Computed values

Crystal	Symmetry	Case	Functional	Static permittivity	experiment
InAlP$_2$	P$\bar{4}$m2	+1% biaxial strain in the (001) plane	DFT-PBE	12	-
zincblende aluminum phosphide	-	-2% biaxial strain in the (001) plane	DFT-PBEsol	10	unstrained AlP (zincblende, F-43m): static permittivity = 9.8 (298 K)